Computed values

[r2SCAN, with the LDA for the positron] Cu3AsS4 (space group I-42m): defect-free positron lifetime τ_bulk = 190 ps
[r2SCAN, with the LDA for the positron] Zr3N (space group R-3c): defect-free positron lifetime τ_bulk = 159 ps
[r2SCAN, with the LDA for the positron] full-Heusler Co2FeGa, vacancy: Co: defect-free positron lifetime τ_bulk = 98 ps
[r2SCAN, with the LDA for the positron] La3Ni3Sn (space group P63/m, No. 176): defect-free positron lifetime τ_bulk = 205 ps
[r2SCAN, with the LDA for the positron] dizirconium silicide (space group I4/mcm, No. 140): defect-free positron lifetime τ_bulk = 150 ps
[r2SCAN, with the LDA for the positron] Zr3Zn3N (space group Fd-3m, No. 227): defect-free positron lifetime τ_bulk = 139 ps
[r2SCAN, with the LDA for the positron] La6Ir3Pt (space group P21/m, No. 11): defect-free positron lifetime τ_bulk = 230 ps
[r2SCAN, with the LDA for the positron] NaAsS2 (space group P21/c, No. 14): defect-free positron lifetime τ_bulk = 246 ps
[r2SCAN, with the LDA for the positron] beta-yttrium pyrosilicate: defect-free positron lifetime τ_bulk = 186 ps
[r2SCAN, with the LDA for the positron] pyrochlore Tl2Mn2O7: defect-free positron lifetime τ_bulk = 135.7 ps
[r2SCAN, with the LDA for the positron] Co2TiGa (space group Fm-3m): defect-free positron lifetime τ_bulk = 104 ps
[r2SCAN, with the LDA for the positron] MgMoN2 (space group P63/mmc), vacancy: N: defect-free positron lifetime τ_bulk = 114 ps, positron weight inside a 2 Å radius of the nitrogen vacancy centre = 26 %
[r2SCAN, with the LDA for the positron] CdIn4As4Se (space group R3m, No. 160): defect-free positron lifetime τ_bulk = 253 ps
[r2SCAN, with the LDA for the positron] HgIn4As4Se (space group R3m, No. 160): defect-free positron lifetime τ_bulk = 252 ps
[r2SCAN, with the LDA for the positron] IrGe (space group Pnma): defect-free positron lifetime τ_bulk = 144 ps
[r2SCAN, with the LDA for the positron] Ag3Ge5P6 (space group I-43m, No. 217): defect-free positron lifetime τ_bulk = 203 ps